{"compound": "In4Zr3Sc", "space_group": "P4/mmm", "method": "r²SCAN", "lightness (L*)": 74, "CIELAB a*": 1, "CIELAB yellow-blue coordinate b*": 0.00, "chroma (C*_ab)": 1}
{"compound": "InNi5As", "space_group": "P4/mmm", "method": "r²SCAN", "lightness (L*)": 82, "CIELAB a*": 0.00, "CIELAB yellow-blue coordinate b*": 8, "chroma (C*_ab)": 8}
{"compound": "VAgSb", "space_group": "P4/nmm", "method": "r²SCAN", "lightness (L*)": 75, "CIELAB a*": -3, "CIELAB yellow-blue coordinate b*": -1, "chroma (C*_ab)": 3}
{"compound": "TiLaN2", "space_group": "Pmmn", "method": "r²SCAN", "lightness (L*)": 55, "CIELAB a*": 22, "CIELAB yellow-blue coordinate b*": 5, "chroma (C*_ab)": 23}
{"compound": "GaPd7Ge2", "space_group": "I4/mmm", "method": "r²SCAN", "lightness (L*)": 82, "CIELAB a*": 1, "CIELAB yellow-blue coordinate b*": 6, "chroma (C*_ab)": 6}
{"compound": "Nb6SnS8", "space_group": "P-3", "method": "r²SCAN", "lightness (L*)": 72, "CIELAB a*": 0.00, "CIELAB yellow-blue coordinate b*": 4, "chroma (C*_ab)": 4}
{"compound": "InPd4Ba2Sb3", "space_group": "P-4m2", "method": "r²SCAN", "lightness (L*)": 75, "CIELAB a*": 4, "CIELAB yellow-blue coordinate b*": 28, "chroma (C*_ab)": 28}
{"compound": "CdPd4Sc3", "space_group": "R-3m", "method": "r²SCAN", "lightness (L*)": 70, "CIELAB a*": 3, "CIELAB yellow-blue coordinate b*": 15, "chroma (C*_ab)": 15}
{"compound": "Sc6Bi3Sb2Te", "space_group": "C2/m", "method": "r²SCAN+rVV10", "lightness (L*)": 72, "CIELAB a*": 1, "CIELAB yellow-blue coordinate b*": -3, "chroma (C*_ab)": 3}
{"compound": "IrVGe", "space_group": "P-6m2", "method": "r²SCAN", "lightness (L*)": 77, "CIELAB a*": 3, "CIELAB yellow-blue coordinate b*": -5, "chroma (C*_ab)": 6}
{"compound": "NbNi4Cu3O12", "space_group": "Im-3", "method": "r²SCAN+U", "lightness (L*)": 51, "CIELAB a*": 6, "CIELAB yellow-blue coordinate b*": -14, "chroma (C*_ab)": 15}
{"compound": "Pt4Rh2Sb", "space_group": "C2/m", "method": "r²SCAN", "lightness (L*)": 86, "CIELAB a*": -1, "CIELAB yellow-blue coordinate b*": 4, "chroma (C*_ab)": 4}
{"compound": "Ga2In2Ag7", "space_group": "C2/m", "method": "r²SCAN", "lightness (L*)": 88, "CIELAB a*": 3, "CIELAB yellow-blue coordinate b*": 3, "chroma (C*_ab)": 4}
{"compound": "Pt4Ni3Hf", "space_group": "I4/mmm", "method": "r²SCAN", "lightness (L*)": 79, "CIELAB a*": 0.00, "CIELAB yellow-blue coordinate b*": -2, "chroma (C*_ab)": 2}
{"compound": "BaSbI", "space_group": "Cmcm", "method": "r²SCAN+rVV10", "lightness (L*)": 63, "CIELAB a*": 29, "CIELAB yellow-blue coordinate b*": 28, "chroma (C*_ab)": 40}
{"compound": "IrPtAg", "space_group": "P4/nmm", "method": "r²SCAN", "lightness (L*)": 89, "CIELAB a*": 2, "CIELAB yellow-blue coordinate b*": 4, "chroma (C*_ab)": 4}